* intermetallic Sc3Cd2In in P4/mmm, tetragonal, under biaxial strain of -1.2% in the (100) plane: r2SCAN average DOS within approximately ±0.2 eV of the Fermi level 0.847 states/eV per atom, energy relative to the unstrained structure 1.357 meV/atom, average in-plane normal stress (+ tensile, − compressive) -0.719 GPa
* intermetallic Ba2PdAu3Ga4 in P-4m2, tetragonal: r2SCAN mean atomic volume 22.4 Å3/atom
* K3Na2AuO2Te in P-4m2, tetragonal, under biaxial strain of -1% in the (001) plane: PBEsol calculated band gap 1.58 eV
* NaBaVF6 in P312, +1% biaxial strain in the (0001) plane, other dimensions held: r2SCAN total magnetic moment per atom 0.22 μB per atom
* thallium manganese nickel fluoride (Tl2MnNiF7) in Imma, orthorhombic: r2SCAN largest local spin magnetic moment μ_spin 3.740 Bohr magnetons
* TiVS2Se2 in P-3m1: LDA average DOS within approximately ±0.2 eV of the Fermi level 0.571 states/eV per atom, largest local spin magnetic moment μ_spin 0.000 Bohr magnetons, spin polarization around the Fermi energy 3.62 %
* FeMnPt3Ni in P4mm, at 4 GPa: PBEsol+DMFT (remark: not the ground state) largest screened d-shell local moment in the paramagnetic phase 3.539 Bohr magnetons, largest instantaneous d-electron local moment 3.713 Bohr magnetons
* chromium monosulfide (CrS) in P63/mmc, hexagonal, cell parameters taken from CrSe: vdW-DF-cx total magnetic moment per atom 1.99 μB per atom